Simulation summary

crystal & symmetry & case & functional & computed electronic band gap [eV] \\
\hline
Cu$_{2}$GeS$_{2}$Se & #44 & same cell size and shape as Cu$_{2}$SiS$_{2}$Se & DFT-HSE06 & 0.9 \\